DFT results

Calculations on CsNiP3O9 [R3] with r2SCAN+U yield a mean Bader charge (Cs) of 0.93 e, a mean Bader charge (Ni) of 1.48 e, a mean Bader charge (P) of 3.86 e and a mean Bader charge (O) of -1.56 e.
With DFT-r2SCAN, we obtain for Sr2CuO4 [I4/mmm] a mean Bader charge (Sr) of 1.60 e, a mean Bader charge (Cu) of 1.44 e and a mean Bader charge (O) of -1.16 e.
With DFT-r2SCAN, we obtain for ZnIr4Ti3 [Pmma] a mean Bader charge (Ti) of 1.58 e, a mean Bader charge (Ir) of -1.30 e and a mean Bader charge (Zn) of 0.47 e.
Calculations on Au2MgY [Fm-3m] with DFT-r2SCAN yield a mean Bader charge (Y) of 1.78 e, a mean Bader charge (Mg) of 1.56 e and a mean Bader charge (Au) of -1.67 e.
Calculations on PaKRb2I8 [P-1] with r2SCAN+rVV10 yield a mean Bader charge (Rb) of 0.83 e, a mean Bader charge (K) of 0.84 e, a mean Bader charge (Pa) of 2.14 e and a mean Bader charge (I) of -0.58 e.
With DFT-r2SCAN, we obtain for Ga2Zn15Mg2 [R-3m] a mean Bader charge (Mg) of 1.60 e, a mean Bader charge (Zn) of -0.20 e and a mean Bader charge (Ga) of -0.11 e.
With r2SCAN+rVV10, we obtain for C12H10CoN8 [P-1] a mean Bader charge (Co) of 1.34 e, a mean Bader charge (C) of 0.16 e, a mean Bader charge (N) of -0.51 e and a mean Bader charge (H) of 0.08 e.
Calculations on Sr2SnGe [P21/m] with DFT-r2SCAN yield a mean Bader charge (Sr) of 1.32 e, a mean Bader charge (Sn) of -1.21 e and a mean Bader charge (Ge) of -1.44 e.
With r2SCAN+U, we obtain for SmFe3(BO3)4 [R32] a mean Bader charge (Sm) of 2.30 e, a mean Bader charge (Fe) of 2.02 e, a mean Bader charge (B) of 2.42 e and a mean Bader charge (O) of -1.50 e.
Calculations on SnScCuSe3 [Cmcm] with DFT-r2SCAN yield a mean Bader charge (Cu) of 0.31 e, a mean Bader charge (Sc) of 1.77 e, a mean Bader charge (Sn) of 1.04 e and a mean Bader charge (Se) of -1.04 e.
With r2SCAN+rVV10, we obtain for NaAg4Br6 [Amm2] a mean Bader charge (Na) of 0.86 e, a mean Bader charge (Ag) of 0.57 e and a mean Bader charge (Br) of -0.52 e.
Calculations on MnMoY2Si2C [Cm] with DFT-r2SCAN yield a mean Bader charge (Y) of 1.71 e, a mean Bader charge (Mo) of 0.26 e, a mean Bader charge (Mn) of 0.31 e, a mean Bader charge (Si) of -1.14 e and a mean Bader charge (C) of -1.72 e.
Calculations on FeCrAs [P-62m] with DFT-r2SCAN yield a mean Bader charge (Cr) of 0.88 e, a mean Bader charge (Fe) of 0.28 e and a mean Bader charge (As) of -1.16 e.
Calculations on Au2PdSr2Ba2 [C2/m] with DFT-r2SCAN yield a mean Bader charge (Ba) of 1.15 e, a mean Bader charge (Sr) of 1.19 e, a mean Bader charge (Pd) of -1.63 e and a mean Bader charge (Au) of -1.52 e.
Calculations on Ni4YbB [P6/mmm] with DFT-r2SCAN yield a mean Bader charge (Yb) of 1.47 e, a mean Bader charge (Ni) of -0.29 e and a mean Bader charge (B) of -0.29 e.
Calculations on BiAg2BaS4 [I-42m] with r2SCAN+rVV10 yield a mean Bader charge (Ag) of 0.45 e, a mean Bader charge (Ba) of 1.50 e, a mean Bader charge (Bi) of 1.28 e and a mean Bader charge (S) of -0.92 e.
Calculations on PaLa2Rb2S6 [C2/m] with r2SCAN+rVV10 yield a mean Bader charge (Rb) of 0.82 e, a mean Bader charge (La) of 1.92 e, a mean Bader charge (Pa) of 2.25 e and a mean Bader charge (S) of -1.29 e.
With DFT-r2SCAN, we obtain for La2IrZn3Ga4 [P-4m2] a mean Bader charge (La) of 1.50 e, a mean Bader charge (Ir) of -1.32 e, a mean Bader charge (Zn) of -0.26 e and a mean Bader charge (Ga) of -0.22 e.
Calculations on InHfSc6 [P4/mmm] with DFT-r2SCAN yield a mean Bader charge (Sc) of 0.84 e, a mean Bader charge (Hf) of -2.72 e and a mean Bader charge (In) of -2.31 e.
Calculations on PdNi [Cmcm] with DFT-r2SCAN yield a mean Bader charge (Ni) of 0.21 e and a mean Bader charge (Pd) of -0.21 e.
With DFT-r2SCAN, we obtain for Au2CuBa2 [C2/m] a mean Bader charge (Ba) of 1.25 e, a mean Bader charge (Cu) of -0.30 e and a mean Bader charge (Au) of -1.10 e.
Calculations on InCuO3 [R3m] with DFT-r2SCAN yield a mean Bader charge (Cu) of 1.33 e, a mean Bader charge (In) of 1.99 e and a mean Bader charge (O) of -1.10 e.
With r2SCAN+rVV10, we obtain for AgTe3 [Im-3m] a mean Bader charge (Ag) of 0.22 e and a mean Bader charge (Te) of -0.07 e.
Calculations on AuAg3Sr [I4mm] with DFT-r2SCAN yield a mean Bader charge (Sr) of 1.44 e, a mean Bader charge (Ag) of -0.19 e and a mean Bader charge (Au) of -0.86 e.